Th2C2Te (space group C2/c)
functional: r2SCAN
modulus of rigidity (G): 49 GPa
Young's modulus of elasticity: 125 GPa

Co4Fe3Si (space group I4/mmm)
functional: r2SCAN
modulus of rigidity (G): 121 GPa
Young's modulus of elasticity: 305 GPa

TiS (space group P-6m2)
functional: r2SCAN
modulus of rigidity (G): 107 GPa
Young's modulus of elasticity: 259 GPa

AuBiSe (space group Pca21)
functional: r2SCAN+D4
modulus of rigidity (G): 12 GPa
Young's modulus of elasticity: 33 GPa

RuBaB (space group P4/nmm)
functional: r2SCAN
modulus of rigidity (G): 17 GPa
Young's modulus of elasticity: 43 GPa

DyCsS2 (space group P63/mmc)
functional: r2SCAN
modulus of rigidity (G): 27 GPa
Young's modulus of elasticity: 69 GPa

Tb3GaTe2 (space group Immm)
functional: r2SCAN
modulus of rigidity (G): 35 GPa
Young's modulus of elasticity: 89 GPa

Pb3HgHo2 (space group Amm2)
functional: r2SCAN
modulus of rigidity (G): 23 GPa
Young's modulus of elasticity: 61 GPa

TaAl11La6O28 (space group C2)
functional: r2SCAN
modulus of rigidity (G): 55 GPa
Young's modulus of elasticity: 145 GPa

PdNi7Si8 (space group P-1)
functional: r2SCAN
modulus of rigidity (G): 84 GPa
Young's modulus of elasticity: 219 GPa

Ca6HfO8 (space group Fm-3m)
functional: r2SCAN
modulus of rigidity (G): 74 GPa
Young's modulus of elasticity: 181 GPa

tetragonal TiPbO3 (space group P4mm)
functional: PBEsol
modulus of rigidity (G): 41 GPa
Young's modulus of elasticity: 104 GPa
measured: Young's modulus = 81 GPa (298 K)

C14 Laves phase Na2K
functional: r2SCAN
modulus of rigidity (G): 3 GPa
Young's modulus of elasticity: 7 GPa

Cu2YLiGe2 (space group P-3m1)
functional: r2SCAN
modulus of rigidity (G): 52 GPa
Young's modulus of elasticity: 131 GPa

ZnMn3C (space group Pm-3m)
functional: r2SCAN
modulus of rigidity (G): 92 GPa
Young's modulus of elasticity: 221 GPa

GaLa2P (space group Cmcm)
functional: r2SCAN
modulus of rigidity (G): 34 GPa
Young's modulus of elasticity: 86 GPa

CaTe (space group F-43m)
functional: r2SCAN+rVV10
modulus of rigidity (G): 3.5 GPa
Young's modulus of elasticity: 10.2 GPa

ULu2O6 (space group P321)
functional: r2SCAN
modulus of rigidity (G): 49 GPa
Young's modulus of elasticity: 132 GPa

BiAs (space group R3m)
functional: r2SCAN+D4
modulus of rigidity (G): 25 GPa
Young's modulus of elasticity: 63 GPa

BiLa2Te (space group R-3m)
functional: r2SCAN+rVV10
modulus of rigidity (G): 30 GPa
Young's modulus of elasticity: 77 GPa

YTa3O9 (space group P21/m)
functional: r2SCAN
modulus of rigidity (G): 93 GPa
Young's modulus of elasticity: 231 GPa

TaGa (space group Cmcm)
functional: r2SCAN
modulus of rigidity (G): 78 GPa
Young's modulus of elasticity: 205 GPa

Ti4Ir3 (space group P-1)
functional: r2SCAN
modulus of rigidity (G): 83 GPa
Young's modulus of elasticity: 222 GPa

In3Sr7O2 (space group I4/mmm)
functional: r2SCAN
modulus of rigidity (G): 16 GPa
Young's modulus of elasticity: 43 GPa

Nb4SiC3 MAX phase
functional: r2SCAN+rVV10
modulus of rigidity (G): 138 GPa
Young's modulus of elasticity: 351 GPa

orthorhombic Bi2SiO5 (space group Cmc21)
functional: r2SCAN+rVV10
modulus of rigidity (G): 53 GPa
Young's modulus of elasticity: 133 GPa

WBe4O7 (space group F-43m)
functional: r2SCAN
modulus of rigidity (G): 119 GPa
Young's modulus of elasticity: 300 GPa

Zr3Mg (space group Pm-3n)
functional: r2SCAN
modulus of rigidity (G): 30 GPa
Young's modulus of elasticity: 81 GPa

AlInMgS4 (space group P4122)
functional: r2SCAN+rVV10
modulus of rigidity (G): 40 GPa
Young's modulus of elasticity: 103 GPa

AgBTe2 (space group I-42d)
functional: r2SCAN
modulus of rigidity (G): 23 GPa
Young's modulus of elasticity: 62 GPa

orthorhombic Mo3Sc2O12
functional: r2SCAN
modulus of rigidity (G): 24 GPa
Young's modulus of elasticity: 57 GPa

Mn4Dy3CaSi4 (space group P4mm)
functional: r2SCAN
modulus of rigidity (G): 57 GPa
Young's modulus of elasticity: 138 GPa